Computed values

hexagonal C (0001)/cubic LaAlO3 (110) interface | r2SCAN+rVV10 (remark: this method failed a lab check: work of separation) | interfacial work of separation: 0.35 J/m^2